| Formula | System | Functional | Remark | Result |
|---|---|---|---|---|
| NH on clean Cu(111) | 1.14 intact molecules per nm² | vdW-DF2 | the same calculation in r2SCAN+rVV10 missed its lab check | adsorption energy (negative if bound) -3.38 eV |
| AlMe3 adsorbed on amorphous Al2O3 with 7.2 F per nm² | 0.90 intact molecules per nm² | RPBE-D3//r2SCAN+rVV10 | not checked against measurements; partly dissociated, with a bond stretched by over 18%; one small patch, and a learned potential made the glass; counts from the monomer, though the vapour can be largely dimers; the surface is metastable, as it has a lower form; at best metastable, as a reacted form is lower in r2SCAN+rVV10; a bond of the surface opens | adsorption energy (negative if bound) -1.32 eV |
| H2 adsorbate on the Al3Sc(111) slab with mixed Al–Sc termination and a pre-existing Al adlayer of 13.8 atoms/nm² | lateral cell area: 1.16 nm² | RPBE//rev-vdW-DF2 | the same calculation in rev-vdW-DF2 missed its lab check on clean surfaces | adsorption energy E_ads (negative = bound) 0.01 eV |
| CH3F adsorbate on Al3Ta(110), Al-terminated | - | rev-vdW-DF2 | this method missed its lab check | adsorption energy E_ads (negative = bound) -0.27 eV; formation energy taking CH4(g), HF(g) and H2(g) as reference states 0.84 eV |
| (110)-oriented NiAl with Al(N(CH3)2)2Cl adsorbed on its Al/Ni-terminated surface | - | RPBE//rev-vdW-DF2 | the same calculation in rev-vdW-DF2 missed its lab check | adsorption energy E_ads (negative = bound) -1.04 eV; formation energy relative to Al(s), CH4(g), NH3(g), HCl(g) and H2(g) 2.16 eV |
| MoCl5 adsorbed at the bare (110) facet of RuAl | 1.00 intact molecules per nm² | r2SCAN+rVV10 | this method missed its lab check; at best metastable, as a reacted form is lower in r2SCAN+rVV10 | adsorption energy (negative if bound) -5.12 eV |
| AlH3/W(110) adsorption system | - | rev-vdW-DF2 | this method missed its lab check | adsorption energy E_ads (negative = bound) -3.49 eV; E_f relative to Al(s) and H2(g) -2.11 eV |
| Ru(acac)2(CO)2 adsorbed on Ru(10-15) | acac: acetylacetonate | optB88-vdW//rev-vdW-DF2 | the same calculation in rev-vdW-DF2 missed its lab check; some starts fell apart, so it may be short-lived | adsorption energy E_ads (negative = bound) -3.34 eV; formation energy relative to Ru(s), CH4(g), H2O(g) and H2(g) 10.44 eV |
| adsorbed H2O on an unsupported WS2 monolayer | 0.72 intact molecules per nm² | RPA+rSE@PBEsol//r2SCAN+rVV10 | not checked against measurements; probably bound too strongly, as single excitations are large | adsorption energy (negative if bound) -0.14 eV |
| β-Si3N4(0001) surface bearing 6.0 NH2 and 6.0 NH per nm², with adsorbed SiH4 | 0.67 intact molecules per nm² | r2SCAN+rVV10 | not checked against measurements | adsorption energy (negative if bound) -0.23 eV |
| AlCl3 adsorbed on a free monolayer of WSe2 | coverage 0.66 per nm², intact | HSE06-D3//r2SCAN+rVV10 | not checked against measurements; counts from the monomer, though the vapour can be largely dimers | adsorption energy (negative if bound) -1.15 eV |
| OH at the θ-TaN(0001) surface, fully NH-terminated on the next N sites | 1.12 intact molecules per nm² | rev-vdW-DF2 | not checked against measurements; an idealized termination; at best metastable, as a reacted form is lower in r2SCAN+rVV10; a bond of the surface opens | adsorption energy (negative if bound) -2.19 eV |
| H2S adsorbed on Si(100)-(2×1), with one NH2 and one H on each dimer, and every NH2 on the same side of the row | coverage 0.85 per nm², intact | RPBE-D3//r2SCAN+rVV10 | not checked against measurements | adsorption energy (negative if bound) -0.35 eV |
| NO on clean Mo(110) | 0.89 intact molecules per nm² | rev-vdW-DF2 | the same calculation in r2SCAN+rVV10 missed its lab check | adsorption energy (negative if bound) -3.83 eV |
| atomic F adsorbed on Si-terminated hexagonal MoSi2(10-11) | - | rev-vdW-DF2 | this method missed its lab check | adsorption energy E_ads (negative = bound) -5.12 eV; formation energy ΔE_f with respect to gaseous HF and H2 -1.23 eV |
| RuCp2 adsorbed on hydroxylated bixbyite Y2O3(111), with 3.1 bridging OH per nm² | 0.52 intact molecules per nm² | RPBE-D3//r2SCAN+rVV10 | not checked against measurements | adsorption energy (negative if bound) -0.89 eV |
| ZrCp(NMe2)3 adsorbed on bare α-quartz SiO2(0001), closed by siloxane bridges | 0.70 intact molecules per nm² | RPBE-D3//r2SCAN+rVV10 | not checked against measurements | adsorption energy (negative if bound) -0.70 eV |
| SiF4 on 4H-SiC(0001) terminated by one OH group per surface Si atom | 1.02 intact molecules per nm² | HSE06-D3//r2SCAN+rVV10 | not checked against measurements; an idealized termination | adsorption energy (negative if bound) -0.29 eV |
| H2Se over Ir(111) partly covered by a (2×2) O adlayer of one-quarter monolayer in fcc threefold hollows | 0.98 intact molecules per nm² | vdW-DF2 | not checked against measurements | adsorption energy (negative if bound) -0.91 eV |
| Si2H6 on hydroxylated anatase TiO2(001) with 4.7 terminal OH per nm² | 0.78 intact molecules per nm² | ωB97M-V//r2SCAN+rVV10 | not checked against measurements; the real surface's reconstruction is left out; at best metastable, as a reacted form is lower in r2SCAN+rVV10 | adsorption energy (negative if bound) -0.47 eV |
| H2S adsorbed on Co(0001) precovered with 1 ML H in fcc hollows | 1.19 intact molecules per nm² | vdW-DF2 | not checked against measurements | adsorption energy (negative if bound) -0.18 eV |
| CO2 adsorbate on Mo3Si(110), Si-terminated | - | rev-vdW-DF2 | this method missed its lab check | adsorption energy E_ads (negative = bound) -0.44 eV; formation energy taking H2O(g), CH4(g) and H2(g) as reference states 1.54 eV |
| SiFI3 on the Ni/Si-terminated (111) surface of NiSi | - | r2SCAN+rVV10//rev-vdW-DF2 | the same calculation in rev-vdW-DF2 missed its lab check | adsorption energy E_ads (negative = bound) -0.77 eV; E_form using HF, SiH4, HI and H2 gases as references -4.10 eV |
| SiH3(NiPr2) on mono-H-terminated Ge(100)-(2×1), both dimer atoms carrying one H each | 0.78 intact molecules per nm² | r2SCAN+rVV10 in VASP | not checked against measurements | adsorption energy (negative if bound) -0.49 eV |
| H2S on AlN(10-10) (F on every top Al, H on every top N, one each) | 1.08 intact molecules per nm² | RPBE-D3//r2SCAN+rVV10 | not checked against measurements | adsorption energy (negative if bound) -0.44 eV |
| SiCl3OCH(CH2N(CH3)2)(CH3) adsorbed on Ni-terminated δ-Ni2Si(100) (axes b < a < c) | - | rev-vdW-DF2 | this method missed its lab check | adsorption energy E_ads (negative = bound) -1.74 eV; formation energy (against CH4(g), NH3(g), H2O(g), SiH4(g), HCl(g) and H2(g)) -0.57 eV |
| SiMe3F adsorbed on bare TiN(100) | coverage 0.86 per nm², intact | rev-vdW-DF2 | the same calculation in r2SCAN+rVV10 missed its lab check | adsorption energy (negative if bound) -0.61 eV |
| NH3 adsorbed on bare hexagonal La2O3(0001) | coverage 0.83 per nm², intact | RPBE-D3//r2SCAN+rVV10 | - | adsorption energy (negative if bound) -0.56 eV |
| CO adsorbed on hydroxylated wurtzite ZnO(10-10), with 3.0 terminal OH, 3.0 bridging OH and 3.0 H2O per nm² | coverage 0.75 per nm², intact | HSE06-D3//r2SCAN+rVV10 | not checked against measurements; at best metastable, as a reacted form is lower in r2SCAN+rVV10 | adsorption energy (negative if bound) -0.21 eV |
| adsorbed B2H6 on the clean p(2×2)-reconstructed Si0.5Ge0.5(100) surface with buckled dimers | 0.82 intact molecules per nm² | RPBE-D3//r2SCAN+rVV10 | the same calculation in r2SCAN+rVV10 missed its lab check; one random arrangement of the alloy | adsorption energy (negative if bound) -0.26 eV |
| SiMe3Cl adsorbed on hydroxylated monoclinic HfO2(-111), with 2.3 terminal OH and 2.3 bridging OH per nm² | 0.76 intact molecules per nm² | rev-vdW-DF2//r2SCAN+rVV10 | not checked against measurements; at best metastable, as a reacted form is lower in r2SCAN+rVV10 | adsorption energy (negative if bound) -0.68 eV |
| H2S/SrO-terminated tetragonal SrTiO3(001) (clean) | 0.83 intact molecules per nm² | HSE06-D3//r2SCAN+rVV10 | not checked against measurements; the real surface's reconstruction is left out; at best metastable, as a reacted form is lower in r2SCAN+rVV10 | adsorption energy (negative if bound) -0.55 eV |